1. ordered LiMg₀.₅Cd₀.₅ (space group Fm3̄m, No. 225), (110) surface, slab thickness = 4.7 Å: DFT (PBE) mean distance to the nearest neighbour 2.953 Å, distance between the film's outermost nuclei 3.341 Å, shortest distance between two atoms 2.932 Å
2. InGaSeTe (space group P3m1, No. 156), atomically thin sheet, layer count 2: PBE+D3(BJ) mean distance to the nearest neighbour 2.643 Å, height between the outermost atoms 13.67 Å, mean spacing of the layers 8.487 Å
3. Hf₃C₂N (space group Immm, No. 71), (001) surface, slab thickness = 9.7 Å: DFT (PBEsol) mean distance to the nearest neighbour 2.209 Å, distance between the film's outermost nuclei 8.023 Å, shortest distance between two atoms 2.148 Å
4. Ni₂Cu₂Al₃ (space group C2/m, No. 12), (001) surface, slab thickness = 11.7 Å: DFT (PBE) mean distance to the nearest neighbour 2.444 Å, distance between the film's outermost nuclei 10.26 Å, shortest distance between two atoms 2.323 Å
5. Li₂SnN₂ (space group P3̄m1, No. 164), (101̄1) surface, slab thickness = 7.5 Å: DFT (PBEsol) mean distance to the nearest neighbour 1.941 Å, distance between the film's outermost nuclei 8.838 Å, shortest distance between two atoms 1.821 Å
6. Si₅C (space group Imm2, No. 44), (100) surface, slab thickness = 3.5 Å: DFT (PBEsol) mean distance to the nearest neighbour 1.961 Å, distance between the film's outermost nuclei 2.690 Å, shortest distance between two atoms 1.794 Å
7. In₃GaTe₂Se₂ (space group Cm, No. 8), atomically thin sheet, 1 monolayer: PBE+D3(BJ) mean distance to the nearest neighbour 2.655 Å, height between the outermost atoms 5.715 Å, lattice constant a 4.107 Å, lattice constant b 7.095 Å
8. GaAl₂As₃ (space group P3m1, No. 156), (112̄0) surface, slab thickness = 6.0 Å: DFT (PBEsol) mean distance to the nearest neighbour 2.451 Å, distance between the film's outermost nuclei 4.511 Å, shortest distance between two atoms 2.434 Å
9. ordered In₀.₅Ga₀.₅S (space group P6₃mc, No. 186), atomically thin sheet, layer count 2: r2SCAN+D3(BJ) mean distance to the nearest neighbour 2.429 Å, height between the outermost atoms 12.91 Å, mean spacing of the layers 8.023 Å
10. TiVSe₂Te₂ (space group Pm, No. 6), atomically thin sheet, layer count 2: PBE+D3(BJ) mean distance to the nearest neighbour 2.572 Å, height between the outermost atoms 9.601 Å, mean spacing of the layers 6.259 Å
11. LaMnSi2 (space group Cmcm), (001) surface, 4.0 Å film: DFT (PBE) mean distance to the nearest neighbour 2.568 Å, distance between the film's outermost nuclei 2.142 Å, shortest distance between two atoms 2.395 Å
12. ordered W₀.₅Mo₀.₅O₃ (space group Pm, No. 6), atomically thin sheet, layer count 2: rVV10 mean distance to the nearest neighbour 1.791 Å, height between the outermost atoms 13.57 Å, mean spacing of the layers 7.149 Å